Crystal; System; Functional; Remark; Result
C diffusion along the coincidence interface of Mo(110) with bcc Ta(110); matched at 9:8 surface cells, rotated by 19.5°, Ta strained by 1.1% and 1.1%; RPBE; "the same calculation in r2SCAN missed its lab check; an idealized interface; an atom of the conductor has entered the other material"; energy of C in the substitutional position above its ground-state configuration there 0.84 eV
intergranular diffusion of C along the Σ5 (210)[001] symmetrical tilt boundary in fcc Ag; -; DFT (r2SCAN); this method missed its lab check; "energy of C in the substitutional position above its ground-state configuration there 0.32 eV; energy penalty for interstitial occupancy by C relative to its most stable state there 0.00 eV"